r²SCAN gives YInRu2O7 (space group Imma) (remark: not the ground state) a heat of formation of -1.9 eV atom⁻¹.

SCAN+rVV10 gives PtMoGe (space group Pnma, no. 62) (remark: doubtful: it includes the strain energy of another functional's geometry) a heat of formation of -0.3 eV atom⁻¹.

PBEsol gives HgPb3Se2Te2 (space group R3m) a heat of formation of -0.3 eV atom⁻¹.

r²SCAN gives gadolinium iron garnet (Fe<sub>5</sub>Gd<sub>3</sub>O<sub>12</sub>) a heat of formation of -2.4 eV atom⁻¹.

r²SCAN gives Y<sub>4</sub>SeO<sub>2</sub> (space group R-3m, no. 166) a heat of formation of -2.2 eV atom⁻¹.

PET-OMAD-S (machine-learned potential) gives Sn2Ta2Se7Te (space group Pm) (remark: doubtful: it includes the strain energy of another functional's geometry) a heat of formation of -0.5 eV atom⁻¹.

MS-B86bl gives Mo<sub>2</sub>TaHfGe<sub>2</sub> (space group P4mm, no. 99) a heat of formation of -0.3 eV atom⁻¹.

LDA gives Cu2HgSnTe4 (space group I-42m) (remark: doubtful: it includes the strain energy of another functional's geometry) a heat of formation of -0.1 eV atom⁻¹.

PBEsol gives Cu<sub>3</sub>AgCo<sub>3</sub> (space group Imm2, no. 44) a heat of formation of 0.2 eV atom⁻¹.

Experiment gives AsCu3 (phase not stated) a formation enthalpy of -2.8 kcal/mol (298 K). RPA@r2SCAN predicts that AsCu3 (space group Pm-3m) (remark: doubtful: it includes the strain energy of another functional's geometry) has a heat of formation of 0.0 eV atom⁻¹.

SevenNet-l3i5 (machine-learned potential) predicts that TaCoNi2 (space group I4/mmm) has a heat of formation of -0.3 eV atom⁻¹.

PBEsol predicts that GeBi<sub>2</sub>Se<sub>2</sub>Te<sub>2</sub> (space group R-3m, no. 166) has a heat of formation of 0.0 eV atom⁻¹.